Compound & System & Method & Remark & Fraction of sites with thermodynamically stable charge state +1 [%] \\
\hline
an O vacancy holding one H in amorphous In-Ga oxide (In:Ga = 3:1) & 16 sampled sites that can trap electrons, Fermi level at the conduction band minimum & HSE06 & a learned potential made the glass; not checked against measurements & 100 \\
an O vacancy holding one H in amorphous InGaZnO4 (cooled at 3 K/ps) & 22 sampled sites that can trap electrons, Fermi level at the conduction band minimum & r²SCAN & a learned potential made the glass; not checked against measurements & 100 \\